Formula	Space group	Case	Method	Remark	Result	measured
polar orthorhombic HfO2 (space group 29) with a cation-site Ce fraction of 6.25%	-	(001) film at +2% biaxial strain, one quasi-random Hf30Ce2O64 cell	DFT-r2SCAN	not checked against measurements	a-axis lattice constant 5.374 Å; cell parameter b 5.159 Å; c-axis lattice constant 5.033 Å	-
rocksalt MgO with 8 Mg replaced by Ca in a supercell of 16 formula units	-	one quasi-random cell, stress-free, space group P1, pseudocubic axes a ≤ b ≤ c	DFT-PBEsol	not checked against measurements	a-axis lattice constant 4.517 Å; unit-cell edge length b 4.519 Å; c lattice parameter 4.519 Å; volume per formula unit 23.06 Å3; maximum deviation of the cell angles from 90° 0.2 degrees	-
Gd-doped polar orthorhombic ZrO2 (Pca2₁) with Gd on 12.5% of cation sites and charge-compensating vacancies on 3.12% of O sites	-	stress-free, one quasi-random Zr28Gd4O62 cell	r2SCAN+rVV10	not checked against measurements; a more distorted form of the stress-free polar phase is lower	a-axis lattice constant 5.293 Å; cell parameter b 5.110 Å; c-axis lattice constant 5.166 Å	-
gallium-doped Al0.75Sc0.25N, rocksalt phase, doping level 50% of cation sites	-	stress-free, one quasi-random Ga24Sc12Al12N48 cell	DFT (LDA)	-	a-axis lattice constant 4.216 Å	-
wurtzite Al0.67Sc0.33N co-doped with Be on 4.17% of cation sites and O on 4.17% of anion sites	-	stress-free, one quasi-random Al30Sc16Be2N46O2 cell	DFT (LDA)	not checked against measurements	a-axis lattice constant 3.245 Å; c-axis lattice constant 4.885 Å	-
Y-doped polar orthorhombic ZrO2 (Pca2₁) with Y on 6.25% of cation sites and charge-compensating vacancies on 1.56% of O sites	-	(111) film at 0% biaxial strain, one quasi-random Zr30Y2O63 cell	r2SCAN+rVV10	not checked against measurements	a-axis lattice constant 5.276 Å; cell parameter b 5.078 Å; c-axis lattice constant 5.117 Å	-
Y-doped wurtzite GaN with Y on 25% of cation sites	-	stress-free, one quasi-random Ga36Y12N48 cell	r2SCAN+rVV10	not checked against measurements	a-axis lattice constant 3.341 Å; c-axis lattice constant 5.268 Å	-
hexagonal pentatitanium trisilicide	P6_3/mcm	-	DFT-r2SCAN	-	cell parameter a 7.444 Å; c lattice constant 5.113 Å	a = 7.448 Å (Mn5Si3 type)